Computed values

| Formula | Case | Theory | Remark | Smallest-magnitude principal value of the ¹⁷⁷Hf hyperfine tensor [MHz] | Principal component of A(¹⁷⁷Hf) with the second-largest magnitude [MHz] | Principal component of A(¹⁷⁷Hf) with the largest absolute value [MHz] |
|---|---|---|---|---|---|---|
| m-HfO₂ | point defect Feᵢ, charge 0, spin 1, about C1 symmetry, nucleus: Hf with 7 O at 2.09 to 2.25 Å and 1 Fe at 2.62 Å, 2.62 Å from the atom with the most spin | HSE06 hybrid DFT | hardly checked against measurements for such a metal; the orbital term is left out, and may be large; the isotropic part lacks core polarization | -8.49 | -10.9 | -13.3 |